Computed values

Crystal, System, Functional, Remark, ΔG° at 25 °C [kJ/mol]
"aqueous conversion of [Co(H3SiO4)(H2O)5]²⁺ (octahedral, singlet, ligand bound by 1 O, protonated at O ×3) to [Co(H3SiO4)(H2O)5]²⁺ (octahedral, quintet, ligand bound by 1 O, protonated at O ×3)", "ligand, in any protonation state: silicate", PBE0-D3(BJ)/SMD//B3LYP-D4 with no outer waters, not checked against measurements, -29.1
"aqueous conversion of [Cu(C3H5O3)(H2O)4]⁺ (octahedral, doublet, ligand bound by 1 alcohol OH and 1 carboxyl O, protonated at coordinated alcohol O) to [Cu(C3H5O3)(H2O)2]⁺ (square planar, doublet, ligand bound by 1 alcohol OH and 1 carboxyl O, protonated at coordinated alcohol O)", "balanced by liquid water; ligand, in any protonation state: L-lactate", PBE0-D3(BJ)/SMD//B3LYP-D4 with no outer waters, not checked against measurements, 3.3
"the aqueous conversion of [Ga(C2O4)(OH)(H2O)3] (octahedral, singlet, ligand bound by 2 carboxyl O) to [Ga(C2O4)(OH)(H2O)2] (trigonal bipyramidal, singlet, ligand bound by 2 carboxyl O)", "balanced by liquid water; ligand, in any protonation state: oxalate", r2SCAN-D4/SMD//B3LYP-D4 with no outer waters, not checked against measurements, 14.9
"aqueous conversion of [Mo(OH)4(H2O)2] (distorted octahedral, triplet) to [Mo(OH)4(H2O)] (trigonal bipyramidal, triplet)", any H2O consumed or released counted as liquid water, r2SCAN-D4/SMD//B3LYP-D4 with no outer waters, not checked against measurements, -6.5
"aqueous conversion of [Co(CH2N5)(OH)(H2O)3] (trigonal bipyramidal, quartet, ligand bound by 1 ring N) to [Co(CH2N5)(OH)(H2O)4] (octahedral, quartet, ligand bound by 1 ring N)", "balanced by liquid water; ligand, in any protonation state: 5-aminotetrazolate", LC-ωPBE-D3(BJ)/SMD//B3LYP-D4 with no outer waters, not checked against measurements, 12.6
"aqueous conversion of [Cu(C3H3NS)(H2O)5]²⁺ (octahedral, doublet, ligand bound by 1 ring N) to [Cu(C3H3NS)(H2O)4]²⁺ (square pyramidal, doublet, ligand bound by 1 ring N)", "balanced by liquid water; ligand, in any protonation state: thiazole", ωB97M-V/SMD//B3LYP-D4 with no outer waters, not checked against measurements, 2.0
"the aqueous conversion of [Co(C2H3O2)(OH)(H2O)4] (octahedral, quartet, ligand bound by 1 carboxyl O) to [Co(C2H3O2)(OH)(H2O)2] (trigonal bipyramidal, quartet, ligand bound by 2 carboxyl O)", "balanced by liquid water; ligand, in any protonation state: acetate", PBE0-D3(BJ)/SMD//B3LYP-D4 with no outer waters, not checked against measurements, -9.1
"aqueous conversion of [Ga(C4H3O6)(H2O)3] (octahedral, singlet, ligand bound by 1 alcohol O and 2 carboxyl O, protonated at alcohol O) to [Ga(C4H4O6)(OH)(H2O)3] (octahedral, singlet, ligand bound by 1 alcohol O and 1 carboxyl O, protonated at alcohol O and carboxyl O)", "balanced by liquid water; ligand, in any protonation state: L-tartrate", ωB97M-V/SMD//B3LYP-D4 with no outer waters, not checked against measurements, 11.1
"aqueous conversion of [Ca(C2H6O7P2)(H2O)5] (capped trigonal prismatic, singlet, ligand bound by 2 phosphoryl O, protonated at alcohol O and phosphoryl O ×2) to [Ca(C2H6O7P2)(H2O)6] (dodecahedral, singlet, ligand bound by 2 phosphoryl O, protonated at alcohol O and phosphoryl O ×2)", "balanced by liquid water; ligand, in any protonation state: 1-hydroxyethane-1,1-diphosphonate", LC-ωPBE-D3(BJ)/SMD//B3LYP-D4 with no outer waters, not checked against measurements, 8.2
"aqueous conversion of [Cu(C2H4NO2)(H2O)3]⁺ (square pyramidal, doublet, ligand bound by 1 O on N and 1 carbonyl O, protonated at amide N) to [Cu(C2H4NO2)(H2O)4]⁺ (octahedral, doublet, ligand bound by 1 O on N and 1 carbonyl O, protonated at amide N)", "balanced by liquid water; ligand, in any protonation state: acetohydroxamate", r2SCAN-D4/SMD//B3LYP-D4 with no outer waters, not checked against measurements, 6.0
"aqueous conversion of [Zn(C8H4O4)(H2O)5] (octahedral, singlet, ligand bound by 1 carboxyl O) to [Zn(C8H4O4)(H2O)4] (trigonal bipyramidal, singlet, ligand bound by 1 carboxyl O)", "balanced by liquid water; ligand, in any protonation state: phthalate", LC-ωPBE-D3(BJ)/SMD//B3LYP-D4 with no outer waters, not checked against measurements, 3.8
"aqueous conversion of [TiO(NO3)(OH)(H2O)3] (distorted octahedral, singlet, ligand bound by 1 O) to [TiO(NO3)(OH)(H2O)2] (octahedral, singlet, ligand bound by 2 O)", "balanced by liquid water; ligand, in any protonation state: nitrate", r2SCAN-D4/SMD//B3LYP-D4 with no outer waters, not checked against measurements, -1.9
"the aqueous conversion of [Zr(C2O4)(H2O)6]²⁺ (dodecahedral, singlet, ligand bound by 2 carboxyl O) to [Zr(C2O4)(H2O)5]²⁺ (capped trigonal prismatic, singlet, ligand bound by 2 carboxyl O)", "balanced by liquid water; ligand, in any protonation state: oxalate", ωB97M-V/SMD//B3LYP-D4 with no outer waters, not checked against measurements, 13.4
"aqueous conversion of [Zn(C3H3O4)(H2O)5]⁺ (octahedral, singlet, ligand bound by 1 carboxyl O, protonated at carboxyl O) to [Zn(C3H3O4)(H2O)3]⁺ (trigonal bipyramidal, singlet, ligand bound by 2 carboxyl O, protonated at carboxyl O)", "balanced by liquid water; ligand, in any protonation state: malonate", ωB97M-V/SMD//B3LYP-D4 with no outer waters, not checked against measurements, 6.6
"aqueous conversion of [Ru(NH2OH)2(H2O)4]³⁺ (octahedral, doublet, ligand bound by 1 O on N and 1 amine N, protonated at O on N and amine N) to [Ru(NH2OH)2(H2O)4]³⁺ (octahedral, doublet, ligand bound by 2 O on N, protonated at amine N ×2)", "ligand, in any protonation state: hydroxylamine", ωB97M-V/SMD//B3LYP-D4 with 12 explicit outer waters and a learned potential's vibrations, not checked against measurements; unsure by about 10 kJ/mol, 16.0
"aqueous conversion of [Zn(C3H4N2)2(H2O)4]²⁺ (octahedral, singlet, ligand bound by 2 ring N, protonated at ring N ×2) to [Zn(C3H4N2)2(H2O)3]²⁺ (trigonal bipyramidal, singlet, ligand bound by 2 ring N, protonated at ring N ×2)", "balanced by liquid water; ligand, in any protonation state: imidazole", PBE0-D3(BJ)/SMD//B3LYP-D4 with no outer waters, not checked against measurements, -7.9
"aqueous conversion of [Sb(C2H6O7P2)(OH)(H2O)] (seesaw, singlet, ligand bound by 2 phosphoryl O, protonated at alcohol O and phosphoryl O ×2) to [Sb(C2H6O7P2)(OH)(H2O)2] (square pyramidal, singlet, ligand bound by 2 phosphoryl O, protonated at alcohol O and phosphoryl O ×2)", "balanced by liquid water; ligand, in any protonation state: 1-hydroxyethane-1,1-diphosphonate", LC-ωPBE-D3(BJ)/SMD//B3LYP-D4 with no outer waters, not checked against measurements, 5.5
"the aqueous conversion of [Sc(C2H5O7P2)(OH)(H2O)3]⁻ (octahedral, singlet, ligand bound by 2 phosphoryl O, protonated at alcohol O and phosphoryl O) to [Sc(C2H5O7P2)(OH)(H2O)4]⁻ (capped trigonal prismatic, singlet, ligand bound by 2 phosphoryl O, protonated at alcohol O and phosphoryl O)", "balanced by liquid water; ligand, in any protonation state: 1-hydroxyethane-1,1-diphosphonate", ωB97M-V/SMD//B3LYP-D4 with 12 explicit outer waters and a learned potential's vibrations, not checked against measurements; unsure by about 10 kJ/mol, 28.0
"aqueous conversion of [Zn(C2HO4)(H2O)4]⁺ (octahedral, singlet, ligand bound by 2 carboxyl O, protonated at carboxyl O) to [Zn(C2HO4)(H2O)5]⁺ (octahedral, singlet, ligand bound by 1 carboxyl O, protonated at carboxyl O)", "balanced by liquid water; ligand, in any protonation state: oxalate", ωB97M-V/SMD//B3LYP-D4 with no outer waters, not checked against measurements, 8.5
"the aqueous conversion of [Ce(C2H4NO2)(OH)(H2O)5]⁺ (distorted dodecahedral, doublet, ligand bound by 1 amine N and 1 carboxyl O) to [Ce(C2H4NO2)(OH)(H2O)4]⁺ (pentagonal bipyramidal, doublet, ligand bound by 1 amine N and 1 carboxyl O)", "balanced by liquid water; ligand, in any protonation state: glycinate", LC-ωPBE-D3(BJ)/SMD//B3LYP-D4 with no outer waters, not checked against measurements, -3.7
"aqueous conversion of [ZrF4(H2O)4] (dodecahedral, singlet) to [ZrF4(H2O)2] (octahedral, singlet)", any H2O consumed or released counted as liquid water, ωB97M-V/SMD//B3LYP-D4 with 12 explicit outer waters and a learned potential's vibrations, not checked against measurements; unsure by about 10 kJ/mol, 21.0
"the aqueous conversion of [YF(H2O)7]²⁺ (dodecahedral, singlet) to [YF(H2O)8]²⁺ (capped square antiprismatic, singlet)", balanced by liquid water, r2SCAN-D4/SMD//B3LYP-D4 with no outer waters, not checked against measurements, 10.6
"aqueous conversion of [Ga(NO2)(H2O)5]²⁺ (octahedral, singlet, ligand bound by 1 O) to [Ga(NO2)(H2O)5]²⁺ (octahedral, singlet, ligand bound by 1 N)", "ligand, in any protonation state: nitrite", r2SCAN-D4/SMD//B3LYP-D4 with no outer waters, not checked against measurements, 11.7
"aqueous conversion of [VO(H2O)5]²⁺ (octahedral, doublet) to [VO(H2O)4]²⁺ (square pyramidal, doublet)", any H2O consumed or released counted as liquid water, PBE0-D3(BJ)/SMD//B3LYP-D4 with no outer waters, not checked against measurements, 23.2